Calculated properties

formula & case & method & number of gauche bonds in the tails [per cell] & mean number of bonds to the surface [per molecule] & mean bond length from the molecule's S to the surface's Ga [Å] \\
\hline
bare GaN(10-10) & ordered monolayer of the thiol C11H24OS (R-SH → RS* + H*, R = 11-hydroxyundecyl, H* on a surface anion), 4.06 molecules per nm², 2 per cell & rev-vdW-DF2 & 0 & 1.5 & 2.43 \\